Simulation summary

When MnO6Sr2Ta (Fm-3m, #225) is calculated with LDA+U, the net magnetic moment μ is 0.4 μB/atom.